Calculated properties

Formula  Space group  System  Functional  Remark  Result
NbWSe4  P-6m2, No. 187  -3.6% biaxial strain in the (0001) plane, other dimensions held  GFN1-xTB (tight binding)  without LO-TO splitting  highest zone-center phonon frequency 309 cm-1
CuZr  Cm  +3% biaxial strain in the (010) plane, other dimensions held  PET-OMAD-S (machine-learned potential)  -  energy relative to the unstrained cell 21.77 meV/atom; mean in-plane stress, positive in tension 6.470 GPa
ordered PdSi0.25Ge0.75  Pm, No. 6  -  rSCAN  -  density of states within about 0.2 eV of the Fermi level 0.240 states/eV per atom
Sc2BiAlO6  P-6m2  -  r2SCAN  -  volume 12.9 Å³/atom